Calculated properties

Compound  Functional  Remark  Core-level Ta 4f7/2 binding energy (interior line, in the bulk, from the Fermi level, calibrated to one measured line) [eV]
bare θ-TaN(0001), ending in Ta  PBEsol ΔSCF on r2SCAN+rVV10 geometries  its lab check passed, but had no case like this; its calibration, in a metal, may not carry over  23.30